DFT results

According to DFT-PBE, Sn2PbSi5 in Cmm2 has a density of states within about 0.2 eV of the Fermi energy of 0.071 states/eV per atom.